Computed values

crystal; symmetry; case; method; remark; result
gaseous MoO(NH2NH)F3; -; -; ωB97X-D3(BJ); -; net dipole moment 7.24 D
a-InGaZnO (In:Ga:Zn = 1:2:1); -; O atom (bonded to 1 In and 3 Ga at 1.84 to 2.52 Å), no defects, quench #2; r²SCAN with semicore states; "such values missed their lab check; a learned potential made the glass"; ¹⁷O QCC (C_Q) 4.03 MHz
F adlayer on the mixed Si/Ti-terminated Ti5Si3(0001) surface; -; 1.44 nm² surface supercell; rev-vdW-DF2; "not checked against measurements; the program warned about an electronic state"; "mean reaction energy per adsorbate for forming the adlayer from F2(g), at 0.7 nm⁻² -5.32 eV; mean reaction energy per adsorbate for forming the adlayer from F2(g), at 2.1 nm⁻² -5.31 eV"
amorphous Si3N4 with 4.3 NH2 and 4.3 NH per 100 Å² of surface; -; "reaction [C2H3O2]* + MoOF4 → F* + [C2H3O2]MoOF3 at a full inhibitor layer of acetic acid (bound by AcOH + NH2* → C2H3O2* + NH3; 4.3 per nm²), 1.16 nm² surface unit cell"; optB88-vdW//r²SCAN+rVV10; "not checked against measurements; its edge-sharing tetrahedra may be unusually reactive; its electronic state is in doubt; one patch of a glass that a learned potential made; the by-product is still bonded; the slab has a lower form"; relative energy of the intermediate still holding the byproduct (separated reactants = 0) 0.43 eV
YAl3N4; Cm; substitutional zirconium on the aluminum site, ordered compound, not a random alloy, Wyckoff site 2a, 4 × N at d_avg = 1.95 Å; HSE06; -; "nearest-neighbour distance dNN of Zr (neighbour: N), charge +1 2.01 Å; magnitude of the Zr displacement from its lattice site for defect charge +1 0.18 Å; nearest-neighbour distance dNN of Zr (neighbour: N), charge 0 2.08 Å; magnitude of the Zr displacement from its lattice site for defect charge 0 0.21 Å"
WOCl4* + Zn* → WOCl3* + ZnCl* on W(110); -; -; RPBE//rev-vdW-DF2; this method puts whole depositions too far uphill; ΔE_rxn (species adsorbed separately) -0.98 eV
amorphous SiBCN with 8% H (modelled as Si28B24N54C8H10); -; reaction Si-C + H2O → Si-OH + H-C of one molecule with one Si-C bond, at one 1.82 Å bond picked for a low transition state, with the attacked Si bonded to 3 N and 1 C, and the leaving C to 1 B and 2 Si at angles of 106° and 133° to the bond; rev-vdW-DF2 on r²SCAN+rVV10 geometries; "barely checked against measurements; the glass is a bond-switching model; other bonds change too; this glass's gap and easiest reactions may be those of defects; probably about 0.2 eV too low, to judge by coupled cluster on molecules; the attacked bond doesn't fully break; counted from a lower form of the glass"; ΔE‡ (relative to the separated gas molecule and glass) 0.04 eV
MoCl on the (321) surface of molybdenum precovered with 16.2 silicon atoms per nm²; -; 1.11 nm² surface supercell; rev-vdW-DF2; "this method missed its lab check on clean surfaces; an adsorbed state may be short-lived"; ΔΔE_ads vs. clean surface (positive = weaker binding) 0.59 eV
first intermediate in the aqueous cleavage of the B-O bond of B(OH)2-OSi(OH)3 (a cluster model of borosilicate glass) by water (helped by NH4⁺); -; "3 further explicit waters, etchant at 1 mol/L, associative path; at this point: adduct"; ωB97M-V/SMD//B3LYP-D4; -; "WBI(B–O_leaving) 0.80; IAO charge on the central B atom 0.89 e; IAO partial charge of the leaving oxygen atom -0.90 e"
[VF(H2O)5]²⁺ + F⁻ = [VF2(H2O)4]⁺ + H2O in aqueous solution; -; -; LC-ωPBE-D3(BJ)/SMD//B3LYP-D4 with no outer waters; "the same calculation in ωB97M-V/SMD missed its lab check; the method's mean absolute error on like measurements is 8.8 log units"; decadic logarithm of the complexation constant at 25 °C 21.0
single substitutional P impurity in the surface plane of Ru(10-10); -; -; r²SCAN+rVV10 on rescaled rev-vdW-DF2 geometries; the same calculation in rev-vdW-DF2 missed its lab check on pure metals; "ΔE_sub (P from PH3(g) − 3/2 H2(g), Ru to Ru(s)) -2.34 eV; E_seg (vs. equivalent site 4.6 Å deep, negative when this site is preferred) -2.80 eV"
pristine tetragonal SrTiO3(001) with TiO2 termination; -; "etch step *Ti + *OH + HBr(g) → *Ti-Br + H2O(g) (HBr turning OH into H2O, with its Br going to Ti; once the site has reacted with 1 HBr), surface unit cell of 1.21 nm²"; r²SCAN+rVV10; "not checked against measurements; a barrierless path may exist; the reference surface relaxed to a lower form"; "forward activation barrier starting from the adsorbed reactant 0.25 eV; relative energy of the transition state, with the separated reactants as zero -0.49 eV; ETS − E_products(ads) 0.55 eV; overall energy barrier, desorption included (largest energy rise from any state to any later state) 0.81 eV"
oxygen impurity at the Σ5 (310)[001] symmetric tilt boundary in fcc rhodium; -; interstitial, 1.09 solute atoms/nm²; LAK + Landauer transport; "the same calculation in r2SCAN missed its lab check on pure metals' clean boundaries; may not be converged"; "impurity-induced excess boundary resistance (resistance × area) 0.008 fΩ m²; Sharvin-corrected specific resistance 0.510 fΩ m²; average reflection probability R 54.9 %; area-normalized Landauer conductance 1.075 ×10¹⁵ S/m²"
H2 adsorbed on the Al/Sc termination of Al3Sc(111); -; -; detailed balance with unit sticking on rev-vdW-DF2; this method missed its lab check on binding energies; "log10 of the desorption rate constant in s⁻¹ at 200 °C 11.8; log10 of the desorption rate constant in s⁻¹ at 300 °C 12.1; log10 of the desorption rate constant in s⁻¹ at 400 °C 12.3"
NH3 adsorbed on graphite(0001); -; adsorbed as the whole molecule, 0.77 per square nanometre; r²SCAN+rVV10; -; "energy cost of deforming the surface to its adsorbed geometry 0.01 eV; adsorbate contribution to the deformation energy 0.00 eV; E_int between the deformed adsorbate and surface -0.16 eV; E_ads,nl (nonlocal dispersion part of the adsorption energy) -0.08 eV; ΔE_ZPE on adsorption 0.02 eV; ω_max of the adsorbate (harmonic) 3584 1/cm"
Cl/Si0.5Ge0.5(100)-(2×1) (two Cl per dimer, one on each atom); -; reaction Ge2H6 → GeH2(GeH3)* + H*, lateral cell area 1.22 nm², under 10 Pa of gas; transition-state theory on optB88-vdW//r²SCAN+rVV10; "r2SCAN+rVV10 missed its lab check on sticking probabilities; a lower, reacted state exists; one random arrangement of the alloy; with estimated vibrations"; common logarithm of the forward reaction rate coefficient (per second, from the adsorbed state) at 250 °C -2.8
sinoite (disilicon dinitride oxide); -; interstitial titanium atom, Δμi = 0 for all elements, relative to the elemental phases; HSE06; "a lower state may be missing; a hybrid suits this metal reservoir poorly; not checked against measurements"; "defect formation energy at mid-gap 2.04 eV; most stable charge state with the Fermi level at midgap 2 e; formation energy in the +3 charge state with the Fermi level at the valence band maximum -5.36 eV; formation energy in the +2 charge state with the Fermi level at the valence band maximum -4.55 eV; formation energy in the +1 charge state with the Fermi level at the valence band maximum -0.79 eV; formation energy in the 0 charge state with the Fermi level at the valence band maximum 3.94 eV"
Ga⁺ + H⁻ ion-pair channel in gas-phase electron–GaH collisions; -; -; CCSD(T)//ωB97X-D3(BJ); not checked against measurements; 0 K thermochemical threshold energy 8.06 eV
Si(100)-2×1 surface saturated with H–Si–Si–NH2 dimers, all oriented the same way within a row; -; "surface Si atom (bonded to N and 2 Si, and to O of the adsorbate; 1.5 Å below the adsorbate-free surface's top heavy atom) beside reacted acetylacetone (enol) (inserted into a surface Si-Si bond), adsorbed at a surface density of 0.85 × 10¹⁴ per cm²"; r²SCAN+rVV10; other products may be lower; "Si–N bond length 1.71 Å; silicon–silicon bond length 2.36 Å; Si(surface)-O(adsorbate) bond distance 1.67 Å"
gas-phase ion-pair formation e⁻ + SiF(OMe) → SiF⁺ + OCH3⁻ + e⁻; -; -; r²SCAN-D4//ωB97X-D3(BJ); not checked against measurements; 0 K thermochemical threshold energy 10.92 eV
rhombohedral Sb2Te3; R-3m; interstitial Cl; HSE06; this charge state isn't settled; nearest-neighbour distance dNN of Cl (neighbour: Te), charge -1 3.09 Å
surface-fluorinated wurtzite ZnO(10-10), θ(F) = 11.9 nm⁻²; -; reaction Zn* + F* + Zn(C2H5)2(g) → Zn(C2H5)* + ZnF(C2H5)(g) at a top Zn atom (originally bonded to 4 F and 1 O), surface unit cell of 1.34 nm²; r²SCAN+rVV10; "not checked against measurements; the surface is metastable, as it has a lower form"; reaction energy of the ligand uptake step 0.29 eV
CH3C(CH2)NH2(ads) → CH2C(CH2)NH2(ads) + H(ads) on Si-terminated CoSi2(111); -; -; rev-vdW-DF2; this method missed its lab check; "barrier height from the adsorbed reactant to the transition state 0.80 eV; ETS relative to the gas-phase reactant -0.37 eV"
the reaction SiHI* → SiI* + H* on Si-terminated TaSi2(10-12); -; -; harmonic transition-state theory on optB88-vdW//rev-vdW-DF2; the same calculation in rev-vdW-DF2 missed its lab check on barriers; "200 °C forward rate constant, log10(k/s⁻¹) 13.0; 300 °C forward rate constant, log10(k/s⁻¹) 13.0; 400 °C forward rate constant, log10(k/s⁻¹) 13.1; log10 kb (s⁻¹ per site, unit coverages) at 300 °C 10.6"
TiSi2; Fddd; Ag migration by the interstitial mechanism, axes a < b < c; r2SCAN; -; "net atomic charge of Ag from Bader analysis, lowest-energy state -1.39 e; magnetic moment of Ag in the lowest-energy state 0.0 Bohr magnetons; relaxation volume in the lowest-energy state 28.2 Å³; closest Ag-Si contact in the lowest-energy structure 2.28 Å; closest Ag-Ti contact in the lowest-energy structure 2.65 Å"
the gas-phase dissociative ionization e⁻ + MeCH=NH → HCNH⁺ + CH3 + 2 e⁻; -; parent molecule: ethanimine; CCSD(T)//ωB97X-D3(BJ); -; 0 K thermochemical threshold energy 10.80 eV
gaseous V(OiPr)⁺; -; quartet, cation of: isopropoxovanadium; ωB97X-D3(BJ); -; zero-point energy 2.675 eV
zinc-blende carborundum; -; substitutional aluminum on the carbon site; r2SCAN; -; "nearest-neighbour distance dNN of Al (neighbour: C), charge +5 1.98 Å; magnitude of the Al displacement from its lattice site for defect charge +5 1.59 Å; nearest-neighbour distance dNN of Al (neighbour: C), charge +4 2.02 Å; magnitude of the Al displacement from its lattice site for defect charge +4 1.50 Å; nearest-neighbour distance dNN of Al (neighbour: C), charge +3 2.06 Å; magnitude of the Al displacement from its lattice site for defect charge +3 1.41 Å"
Al(N(CH3)2)(acac) adsorbed on Al-terminated RuAl(100); -; acac: acetylacetonate; r²SCAN+rVV10//rev-vdW-DF2; the same calculation in rev-vdW-DF2 missed its lab check; formation energy referenced to solid Al and gas-phase CH4, H2O, NH3 and H2 3.31 eV
the gas-phase reaction CI → C + I; -; -; ωB97M-V//PBE0-D3(BJ); -; "bond dissociation enthalpy, ΔH_298 251.7 kJ/mol; Gibbs free energy of reaction at 298 K and 1 bar 222 kJ/mol; Gibbs free energy of reaction at 500 K and 1 bar 201 kJ/mol; Gibbs free energy of reaction at 700 K and 1 bar 181 kJ/mol"
bare Si(100), with buckled dimers (p(2×2)) versus amorphous Si2N2O with 1.7 NH2, 3.4 OH and 3.4 NH per nm²; -; initial uptake of Si2H6 with no inhibitor, at 10 Pa precursor; transition-state theory on optB88-vdW//r²SCAN+rVV10 (no better than guessing on published processes); "r2SCAN+rVV10 missed its lab check on sticking probabilities; first steps on ideal surfaces, not a film's selectivity; one patch of a glass that a learned potential made; the slab has a lower form; this approach missed its lab check on selectivity"; log10[r_uptake(bare Si)/r_uptake(Si2N2O)] at 400 °C 8.3
low-density amorphous structure of InGaZnO4 at 5.24 grams per cubic centimetre; -; O atom (bonded to 1 In, 1 Ga and 1 Zn at 1.84 to 2.07 Å), no defects, quench #8; HSE06 on r²SCAN geometries; "such values missed their lab check; a learned potential made the glass"; ¹⁷O QCC (C_Q) 4.90 MHz